Calculated properties

SOF2(001) [P2_1/c, No. 14] by r²SCAN+rVV10 → surface energy σ 0.1 J m⁻²
Mg2RuPtIn2(100) [P4_2/nnm, No. 134] by r²SCAN → work function 3.9 eV
BaAgCuSiTe4 [Cc, No. 9] by Boltzmann equation in the hybrid HSE06 → off-diagonal share of the phonon thermal conductivity at room temperature calculated with HSE06 20 %, κL anisotropy (max/min) at room temperature from the HSE06 phonon BTE 1.38, lattice thermal conductivity along the least conductive direction at room temperature (BTE, HSE06) 0.58 W m-1 K-1, mean relative phonon linewidth at room temperature (HSE06) 4.7 %, direction-averaged lattice thermal conductivity κ_lat at room temperature from the HSE06 phonon BTE 0.70 W m-1 K-1
Zn2SiS2 [R3m, No. 160] by G₀W₀@r²SCAN (with r²SCAN's spin-orbit coupling added) → computed smallest direct gap from G0W0 with spin-orbit coupling 2.30 eV, computed G₀W₀+SOC gap difference Eg(direct) − Eg(fundamental) 0.00 eV
V3NiB5 [Cmcm, No. 63] by r²SCAN → E_compound − E_competing phases 43 meV/atom, N(EF) 0.48 per eV per atom
SiC2 [P4_2/mmc, No. 131] by HSE06 → computed energy band gap 0.0 eV
Mg6NbO8 [Cmme, No. 67], gap: G0W0, wavelength: 589, thickness: 500 by r²SCAN with independent particles and G0W0's gap → optical absorption coefficient α at 589 nm 0.00 per μm, maximum theoretical power conversion efficiency (PCE) of a solar absorber layer 500 nm thick 3.1 %, IPA optical dielectric constant 3.50
Fe3CoSi4 [R3, No. 146], double counting: fixed, bands: r2scan, kelvin: 600 by r²SCAN+DMFT at 600 K with a fixed double counting (remark: with mostly assumed scattering) → paramagnetic DMFT electronic thermal conductivity at 600 K 4.1 W m-1 K-1
CuMnPt2O6 [Cmmm], temperature: 300 by Boltzmann equation in r²SCAN+U → mean relative phonon linewidth at room temperature (BTE, r2SCAN+U) 1.69 %, off-diagonal share of the phonon thermal conductivity at room temperature in an r2SCAN+U BTE calculation 1.06 %
Na6Cu3MnTi2O12 [C2/m, No. 12] by r²SCAN+U → computed energy band gap 1.3 eV
Sr4Be2Al6O3(BO3)8 [R32, No. 155] by HSE06 → computed energy band gap 6.3 eV
Ac3S4 [Pnma, No. 62] by r²SCAN+rVV10 → mean atomic volume 28 Å3/atom
ordered Cs0.5K0.5MgHF2 [Pmmm, No. 47] by r²SCAN+rVV10 → bulk modulus 61 GPa
CaLa3ZnAl5Th4Si6O10 [R3m] by r²SCAN → magnetic moment 0.0 μB/atom
BiIr2SbS2 [P2_1, No. 4] by Meep, on r²SCAN with the gap of HSE06 → extinction ratio of the wire grid at 365 nm 50.2 dB, TM transmittance of the wire-grid polarizer at 365 nm 59 %
BiInTe(201) [Pnma, No. 62] by r²SCAN+rVV10 (remark: may be polar) → surface energy σ 0.5 J m⁻²
Ba2CdTaO6 [Fm-3m] by r²SCAN+rVV10 → bulk modulus 132 GPa
Ga4GeSe4 [I-4, No. 82] by r²SCAN+rVV10 → magnetic moment 0.0 μB/atom
V3GaC2 [P6_3/mmc, No. 194] by G₀W₀@r²SCAN → hot-electron lifetime at 2 eV (G0W0) 2.8 fs, inelastic mean free path of electrons at 2 eV from one-shot GW 0.6 nm, inelastic mean free path of electrons at 5 eV from one-shot GW 0.5 nm, hot-hole lifetime at 2 eV (G0W0) 6.7 fs, hot-hole inelastic mean free path λh at 2 eV from one-shot GW 2.0 nm
marcasite FeTe2 [Pnnm] by r²SCAN → formation energy from the elements -0.1 eV atom⁻¹; vs experiment: formation enthalpy -17.2 kcal/mol (298 K)
ScNb4C4N [I4/mmm, No. 139] by r²SCAN → theoretical density 7.06 g/cc, E_compound − E_competing phases 25 meV/atom, atomisation energy per atom 7.43 eV atom⁻¹, N(EF) 0.32 per eV per atom
TlVTeO6 [Cc] by r²SCAN+U → shear elastic modulus 74 GPa, elastic modulus 182 GPa
Mg5Al6O14 [P-1, No. 2] by r²SCAN → formation energy from the elements -3.2 eV atom⁻¹
Sn3TeS5 [I2_12_12_1, No. 24] by r²SCAN+rVV10 → formation energy from the elements -0.4 eV atom⁻¹
BeTe [F-43m, No. 216] by HSE06+D3 → computed Eg (direct) 4.42 eV, theoretical density 5.33 g/cc, E_compound − E_competing phases -451 meV/atom; vs experiment: smallest direct gap 4.2 eV, density 5.09 g/cm³ (zincblende, calculated density)
ordered ZnZr0.5Ti0.5N2(010) [Pc, No. 7] by r²SCAN → surface energy σ 1.4 J m⁻²
FeOF [P21/m] by r²SCAN+U+rVV10 → largest atomic magnetic moment 3.99 μ_B, magnetisation μ0M 0.00 T, energy change from FM to the most stable non-FM ordering -134.7 meV per magnetic atom; vs experiment: FeOF (P42/mnm): ordered moment 4.8 μB (for Fe, 4.2 K)
PtSiS [Pca2_1, No. 29] by HSE06 → computed energy band gap 1.8 eV
SnSe [R-3m, No. 166] by rev-vdW-DF2 → theoretical density 5.66 g/cc, E_compound − E_competing phases 78 meV/atom, N(EF) 0.02 per eV per atom; vs experiment: SnSe (orthorhombic, Pnma): density 6.18 g/cm³
ScOsGe(10-11) [P-62m, No. 189] by r²SCAN → surface energy σ 2.0 J m⁻²
β-NaFeO2-type MgSnN2 by HSE06 → formation energy from the elements -0.4 eV atom⁻¹
BaW2O6 [C2/m, No. 12] by r²SCAN+U (remark: without scattering by spins) → κL along a at room temperature (BTE, r2SCAN+U) 4.01 W m-1 K-1, κ_lat,b (300 K, BTE, r²SCAN+U) 4.38 W m-1 K-1, κph ∥ c (300 K, BTE, r2SCAN with Hubbard U) 2.21 W m-1 K-1, largest eigenvalue of κ_lat (r2SCAN+U, phonon BTE, T = 300 K) 4.38 W m-1 K-1, directionally averaged isotopically pure lattice thermal conductivity κ_lat at room temperature from the Boltzmann transport equation with r²SCAN+U 3.55 W m-1 K-1